## Mn3Ge5 (P-4n2), dilute As dopant
r2SCAN results
heat of solution of As: -0.23 eV
heat of solution of As at saturation: 0.38 eV
change of volume by one atom of As: 0.1 Å³